Calculated properties

crystal; symmetry; case; functional; result
Zn11Nd2Eu; Immm; -; PBE+U; "a 4.522 Å; cell length b 8.931 Å; lattice constant c 13.39 Å"
PbSnGe2; P-4m2; -; GGA-PBEsol; "a 4.389 Å; lattice constant c 6.210 Å; D_calc 6.540 g/cm^3; nearest-neighbor distance averaged over all atoms 2.675 Å; shortest center-to-vertex distance in the Pb coordination polyhedron 2.715 Å; distance from Pb to its farthest first-shell neighbor 2.715 Å"
In2GaAlN4; Pc; +1.6% biaxial strain in the (001) plane; GGA-PBEsol; "a 5.810 Å; cell length b 6.792 Å; lattice constant c 5.684 Å; D_calc 5.985 g/cm^3; nearest-neighbor distance averaged over all atoms 1.986 Å; shortest center-to-vertex distance in the N coordination polyhedron 1.913 Å"
GeSiN2O; P21; +2.25% (100) biaxial strain; GGA-PBE; "a 5.365 Å; cell length b 5.142 Å; lattice constant c 5.551 Å; D_calc 3.529 g/cm^3; nearest-neighbor distance averaged over all atoms 1.715 Å; shortest center-to-vertex distance in the Si coordination polyhedron 1.642 Å"